DFT results

With r2SCAN+rVV10, we obtain for the 99Ru Mössbauer spectrum of RuW2Te4 (space group P1) a mean isomer shift against Ru metal of -0.45 mm/s.
With r2SCAN, we obtain for ruthenium-99 Mössbauer spectra of ScV2Ru3 (space group P4/mmm, tetragonal) a mean isomer shift against Ru metal of 0.03 mm/s.
With r2SCAN, we obtain for ruthenium-99 Mössbauer spectra of Ru5IrGa6 (space group Immm, orthorhombic) a mean isomer shift against Ru metal of -0.60 mm/s.
Calculations on ruthenium-99 Mössbauer spectra of GdYRu2Si4 (space group Pm, monoclinic) with r2SCAN yield a mean isomer shift against Ru metal of -0.23 mm/s.
With r2SCAN, we obtain for ruthenium-99 Mössbauer spectra of WRu3 (space group Pmmn, orthorhombic) a mean isomer shift against Ru metal of 0.04 mm/s.
With r2SCAN, we obtain for the 99Ru Mössbauer spectrum of Zr2NbRu3 (space group Cmmm) a mean isomer shift against Ru metal of -0.03 mm/s.
Calculations on ruthenium-99 Mössbauer spectra of Sr3RuO6 (space group R-3, rhombohedral) with r2SCAN yield a mean isomer shift against Ru metal of 0.28 mm/s.
Calculations on ruthenium-99 Mössbauer spectra of V2FeRuSb2 (space group Pm, monoclinic) with r2SCAN yield a mean isomer shift against Ru metal of -0.17 mm/s.
With r2SCAN+rVV10, we obtain for ruthenium-99 Mössbauer spectra of RuCl2F5 (space group P-1, triclinic) a mean isomer shift against Ru metal of -0.13 mm/s.
Calculations on ruthenium-99 Mössbauer spectra of Zr2NbRu5B2 (space group P4/mbm, tetragonal) with r2SCAN yield a mean isomer shift against Ru metal of -0.13 mm/s.
Calculations on ruthenium-99 Mössbauer spectra of RuP2O7 (space group P-1, triclinic) with r2SCAN yield a mean isomer shift against Ru metal of -0.31 mm/s.
With r2SCAN, we obtain for ruthenium-99 Mössbauer spectra of La2Ru2GaSn (space group Cm, monoclinic) a mean isomer shift against Ru metal of -0.35 mm/s.
Calculations on ruthenium-99 Mössbauer spectra of Nb3CrRu2 (space group Cmmm, orthorhombic) with r2SCAN yield a mean isomer shift against Ru metal of 0.07 mm/s.
Calculations on the 99Ru Mössbauer spectrum of Nb5Ru6Ga (space group C2/m) with r2SCAN yield a mean isomer shift against Ru metal of -0.09 mm/s.
With r2SCAN, we obtain for the 99Ru Mössbauer spectrum of Ra2Ru7O18 (space group P-1) a mean isomer shift against Ru metal of -0.11 mm/s.
With r2SCAN, we obtain for ruthenium-99 Mössbauer spectra of NbV3Ru4 (space group P4/mmm, tetragonal) a mean isomer shift against Ru metal of 0.09 mm/s.
With r2SCAN, we obtain for the 99Ru Mössbauer spectrum of Hf5MnRu4 (space group P4/mmm) a mean isomer shift against Ru metal of -0.08 mm/s.
With r2SCAN, we obtain for ruthenium-99 Mössbauer spectra of Zr2NbRu5Si2 (space group P4/mbm, tetragonal) a mean isomer shift against Ru metal of -0.21 mm/s.
Calculations on ruthenium-99 Mössbauer spectra of Zr6NiRu5 (space group Immm, orthorhombic) with r2SCAN yield a mean isomer shift against Ru metal of 0.00 mm/s.
With r2SCAN, we obtain for the 99Ru Mössbauer spectrum of VMn3Ru4 (space group Pmmm) a mean isomer shift against Ru metal of -0.07 mm/s.
With r2SCAN, we obtain for ruthenium-99 Mössbauer spectra of NiRu3As4 (space group Pm, monoclinic) a mean isomer shift against Ru metal of -0.56 mm/s.
Calculations on ruthenium-99 Mössbauer spectra of Sm2Ru5Ga9 (space group I4/mmm, tetragonal) with r2SCAN yield a mean isomer shift against Ru metal of -0.56 mm/s.
Calculations on ruthenium-99 Mössbauer spectra of V2Ru5P (space group Pbam, orthorhombic) with r2SCAN yield a mean isomer shift against Ru metal of -0.14 mm/s.
Calculations on the 99Ru Mössbauer spectrum of NbRu3Al2 (space group P4/mmm) with r2SCAN yield a mean isomer shift against Ru metal of -0.27 mm/s.
Calculations on ruthenium-99 Mössbauer spectra of ScTi5Ru6 (space group Immm, orthorhombic) with r2SCAN yield a mean isomer shift against Ru metal of 0.01 mm/s.
With r2SCAN, we obtain for ruthenium-99 Mössbauer spectra of Ti5Ru4Cu (space group P4/mmm, tetragonal) a mean isomer shift against Ru metal of 0.05 mm/s.
Calculations on ruthenium-99 Mössbauer spectra of La7Ru2Ge2 (space group Imm2, orthorhombic) with r2SCAN yield a mean isomer shift against Ru metal of 0.23 mm/s.
With r2SCAN, we obtain for the 99Ru Mössbauer spectrum of Nb2Ru5ZnB2 (space group P4/mbm) a mean isomer shift against Ru metal of -0.20 mm/s.
Calculations on ruthenium-99 Mössbauer spectra of Zr2Ru5B2Sb (space group P4/mbm, tetragonal) with r2SCAN yield a mean isomer shift against Ru metal of -0.32 mm/s.
Calculations on the 99Ru Mössbauer spectrum of Ru5Rh7 (space group Cmmm) with r2SCAN yield a mean isomer shift against Ru metal of -0.02 mm/s.
With r2SCAN, we obtain for ruthenium-99 Mössbauer spectra of Gd3Ru4Si12 (space group Cmce, orthorhombic) a mean isomer shift against Ru metal of -0.29 mm/s.